Computed values

Within scalar-relativistic CCSD(T), an isolated pair of neutral K and Pb atoms (lowest electronic state found, relative to the separate atoms) (remark: not checked against measurements) is found to have an interatomic potential at 0.45 Å of 2977.6 eV, an interatomic potential at 0.6 Å of 1247.2 eV, an interatomic potential at 0.7 Å of 738.9 eV, an interatomic potential at 0.8 Å of 452.1 eV and an interatomic potential at 0.9 Å of 288.4 eV.

Within scalar-relativistic CCSD(T), the B–Bi pair (neutral atoms, isolated) (lowest-lying state found, measured from the free-atom dissociation limit) (remark: not checked against measurements) is found to have an interatomic potential at 0.7 Å of 241.3 eV.